Task: estimate the r2SCAN with half a core hole result for an O atom (of a hydroxyl; neighbours Zn at 1.99 Å (which has 4 O), Zn at 2.04 Å (6 O), In at 2.15 Å (6 O); H at 1.007 Å; 1.01 Å from the defect) at interstitial H (charge +1; as a hydroxyl; nearest metals Zn at 2.3 Å, Zn at 2.3 Å, Zn at 2.6 Å, Zn at 2.6 Å and In at 2.8 Å) in non-crystalline InGaZnO<sub>4</sub> (remark: such values missed their lab check; a learned potential made the glass).
Answer: ΔE<sub>onset</sub> (O K-edge XAS, relative to the same atom without the defect) 1.97 eV and shift of the intensity-weighted mean energy of the O K-edge absorption vs. the same atom with the defect absent 1.89 eV

Task: estimate the LAK with a full core hole on r2SCAN geometries result for an O atom (neighbours Ga at 1.81 Å (which has 4 O), In at 2.12 Å (5 O), In at 2.16 Å (5 O); 3.39 Å from the defect) at an O vacancy (charge 0; the missing O was bonded to 4 In; nearest metals In at 1.9 Å, In at 2.1 Å, In at 2.3 Å, In at 3.0 Å and Ga at 3.2 Å) in amorphous indium-gallium oxide (3:1 In:Ga) (remark: such values missed their lab check; a learned potential made the glass; it may ionize in a larger cell).
Answer: ΔE<sub>onset</sub> (O K-edge XAS, relative to the same atom without the defect) -0.25 eV and shift of the intensity-weighted mean energy of the O K-edge absorption vs. the same atom with the defect absent 0.18 eV

Task: estimate the LAK with a full core hole on r2SCAN geometries result for an O atom (neighbours Ga at 1.82 Å (which has 5 O), Ga at 1.84 Å (4 O), Ga at 1.89 Å (4 O); 3.07 Å from the defect) at an O vacancy (charge +2; the missing O was bonded to 3 Ga; nearest metals Ga at 2.2 Å, Ga at 2.4 Å, Ga at 2.7 Å, Ga at 3.4 Å and Ga at 3.5 Å) in non-crystalline Ga<sub>2</sub>O<sub>3</sub> (remark: such values missed their lab check; a learned potential made the glass).
Answer: ΔE<sub>onset</sub> (O K-edge XAS, relative to the same atom without the defect) -0.27 eV and shift of the intensity-weighted mean energy of the O K-edge absorption vs. the same atom with the defect absent -0.04 eV

Q: What does r2SCAN with half a core hole give for an O atom (neighbours Ga at 1.87 Å (which has 5 O), In at 2.08 Å (6 O), In at 2.14 Å (5 O); 2.56 Å from the defect) at an O vacancy (charge 0; the missing O was bonded to 3 In and 1 Zn; nearest metals In at 1.7 Å, In at 2.1 Å, Zn at 2.3 Å, In at 2.4 Å and Zn at 3.3 Å) in amorphous oxide with a metal composition of In:Ga:Zn = 4:1:1 (remark: such values missed their lab check; a learned potential made the glass; it may ionize in a larger cell)?
A: The ΔE<sub>onset</sub> (O K-edge XAS, relative to the same atom without the defect) is -0.24 eV and the shift of the intensity-weighted mean energy of the O K-edge absorption vs. the same atom with the defect absent is -0.02 eV.

Task: estimate the r2SCAN with a full core hole result for an O atom (neighbours Ga at 1.86 Å (which has 4 O), Ga at 1.88 Å (4 O), Zn at 1.95 Å (4 O); 2.39 Å from the defect) at an O vacancy (charge 0; the missing O was bonded to 2 In, 1 Ga and 1 Zn; nearest metals In at 1.8 Å, In at 1.9 Å, Ga at 2.2 Å, Zn at 2.5 Å and Ga at 3.6 Å) in amorphous oxide with a metal composition of In:Ga:Zn = 1:3:2 (remark: such values missed their lab check; a learned potential made the glass).
Answer: ΔE<sub>onset</sub> (O K-edge XAS, relative to the same atom without the defect) 0.32 eV and shift of the intensity-weighted mean energy of the O K-edge absorption vs. the same atom with the defect absent 0.04 eV

Task: estimate the r2SCAN with half a core hole result for an O atom (neighbours Zn at 1.89 Å (which has 4 O), Zn at 1.91 Å (4 O), Zn at 2.07 Å (3 O), In at 2.21 Å (7 O); 2.88 Å from the defect) at an O vacancy (charge 0; the missing O was bonded to 1 In and 3 Zn; nearest metals In at 1.5 Å, Zn at 1.5 Å, Zn at 2.4 Å, Zn at 2.9 Å and In at 3.5 Å) in amorphous oxide with a metal composition of In:Ga:Zn = 5:1:6 (remark: such values missed their lab check; a learned potential made the glass; it may ionize in a larger cell).
Answer: ΔE<sub>onset</sub> (O K-edge XAS, relative to the same atom without the defect) 0.53 eV and shift of the intensity-weighted mean energy of the O K-edge absorption vs. the same atom with the defect absent 0.22 eV

Q: What does LAK with a full core hole on r2SCAN geometries give for an O atom (neighbours Zn at 1.96 Å (which has 4 O), In at 2.05 Å (4 O), In at 2.14 Å (5 O); 2.45 Å from the defect) at an O vacancy (charge +2; the missing O was bonded to 2 In and 1 Ga; nearest metals In at 2.2 Å, Ga at 2.5 Å, In at 2.5 Å, Zn at 3.4 Å and In at 3.9 Å) in amorphous In-Ga-Zn oxide (In:Ga:Zn = 1:1:2) (remark: such values missed their lab check; a learned potential made the glass; includes a lasting rearrangement of the glass)?
A: The ΔE<sub>onset</sub> (O K-edge XAS, relative to the same atom without the defect) is -0.17 eV and the shift of the intensity-weighted mean energy of the O K-edge absorption vs. the same atom with the defect absent is -0.24 eV.

Task: estimate the LAK with a full core hole on r2SCAN geometries result for an O atom (of a hydroxyl; neighbours In at 2.10 Å (which has 6 O), In at 2.20 Å (6 O), In at 2.27 Å (6 O); H at 1.037 Å; 1.04 Å from the defect) at interstitial H (charge +1; as a hydroxyl; nearest metals In at 2.5 Å, In at 2.6 Å, In at 2.8 Å, In at 2.9 Å and In at 2.9 Å) in amorphous oxide with a metal composition of In:Ga:Zn = 10:1:1 (remark: such values missed their lab check; a learned potential made the glass; the structure isn't a minimum in HSE06; includes a lasting rearrangement of the glass).
Answer: ΔE<sub>onset</sub> (O K-edge XAS, relative to the same atom without the defect) 1.19 eV and shift of the intensity-weighted mean energy of the O K-edge absorption vs. the same atom with the defect absent 0.86 eV

Task: estimate the r2SCAN with a full core hole result for an O atom (neighbours Ga at 1.88 Å (which has 4 O), In at 2.13 Å (5 O), In at 2.20 Å (5 O), In at 2.59 Å (4 O); 2.74 Å from the defect) at an O vacancy (charge 0; the missing O was bonded to 2 In and 1 Zn; nearest metals In at 2.0 Å, Zn at 2.1 Å, In at 2.6 Å, In at 2.7 Å and Ga at 3.4 Å) in amorphous oxide with a metal composition of In:Ga:Zn = 3:1:1 (remark: such values missed their lab check; a learned potential made the glass; it may ionize in a larger cell).
Answer: ΔE<sub>onset</sub> (O K-edge XAS, relative to the same atom without the defect) -0.53 eV and shift of the intensity-weighted mean energy of the O K-edge absorption vs. the same atom with the defect absent -0.31 eV

Task: estimate the r2SCAN with a full core hole result for an O atom (of a hydroxyl; neighbours In at 2.13 Å (which has 6 O), In at 2.13 Å (5 O); H at 0.982 Å; 0.98 Å from the defect) at interstitial H (charge +1; as a hydroxyl; nearest metals Ga at 2.4 Å, In at 2.7 Å, In at 2.8 Å, Ga at 3.1 Å and Ga at 3.3 Å) in amorphous indium-gallium oxide (1:1 In:Ga) (remark: such values missed their lab check; a learned potential made the glass).
Answer: ΔE<sub>onset</sub> (O K-edge XAS, relative to the same atom without the defect) 1.80 eV and shift of the intensity-weighted mean energy of the O K-edge absorption vs. the same atom with the defect absent 0.76 eV

Task: estimate the r2SCAN with half a core hole result for an O atom (neighbours Zn at 1.98 Å (which has 5 O), In at 2.02 Å (5 O), In at 2.15 Å (6 O); 3.02 Å from the defect) at an O vacancy (charge 0; the missing O was bonded to 2 In and 1 Ga; nearest metals Ga at 1.6 Å, In at 1.9 Å, In at 2.6 Å, Zn at 2.7 Å and Zn at 2.9 Å) in amorphous oxide with a metal composition of In:Ga:Zn = 2:1:1 (remark: such values missed their lab check; a learned potential made the glass).
Answer: ΔE<sub>onset</sub> (O K-edge XAS, relative to the same atom without the defect) -0.53 eV and shift of the intensity-weighted mean energy of the O K-edge absorption vs. the same atom with the defect absent -0.14 eV

Task: estimate the r2SCAN with half a core hole result for the O atom (of those within 4 Å) whose 1s level changes most at an O vacancy (charge 0) in amorphous In2O3 (remark: such values missed their lab check; a learned potential made the glass; most sites may ionize in a larger cell; some sites aren't minima in HSE06; some sites include a lasting rearrangement of the glass).
Answer: O K-edge onset shift relative to the same atom without the defect, averaged over 12 sites -0.33 eV, shift in the O K-edge onset energy relative to the same atom in the defect-free structure, lowest value among 12 sites -0.89 eV, O K-edge absorption onset shift relative to the same atom without the defect, maximum over 12 sites 0.20 eV, SD (1σ) of the shift in O K-edge XANES onset energy over 12 sites 0.32 eV, shift of the onset of the O K-edge absorption (relative to the same atom without the defect, mean over the 5 sites where it's bonded to 3 In) -0.37 eV and shift of the onset of the O K-edge absorption (relative to the same atom without the defect, mean over the 7 sites where it's bonded to 4 In) -0.30 eV